Simulation summary

The point defect Pd_{Al} in α-Al2O3 (space group R-3c, no. 167) (charge 0, spin 1/2, about C1 symmetry, nucleus: Al with 6 O at 1.85 to 1.98 Å, 2.81 Å from the atom with the most spin) was studied in hybrid DFT (HSE06) (remark: the isotropic part lacks core polarization), where its smallest-magnitude principal component of A(²⁷Al) equals -3.80 MHz, its aluminum-27 A-tensor principal value ranked second by magnitude equals -5.44 MHz and its largest-magnitude principal value of the ²⁷Al hyperfine tensor equals -5.84 MHz.